Calculated properties

Task: estimate the SevenNet-0 (machine-learned potential) result for Ge3Sb2Se3Te3 in C2/m, No. 12.
Answer: formation energy -0.14 eV/atom

Q: What does DFT-PBE give for TiN (under uniaxial strain of +0.5% in the [111] direction)?
A: The lattice constant a is 4.253 Å, the density is 5.343 g/cm³, the mean distance to the nearest neighbour is 2.126 Å, the shortest distance from Ti to its first shell of neighbours is 2.126 Å, the longest distance from Ti to its first shell of neighbours is 2.126 Å and the mean transverse strain is -0.129 %.
Experiment gives unstrained TiN (Fm-3m) a = 4.241 Å (powder, diffraction database). Experiment gives unstrained TiN (cubic, Fm-3m) a density of 5.44 g/cm³ (theoretical density).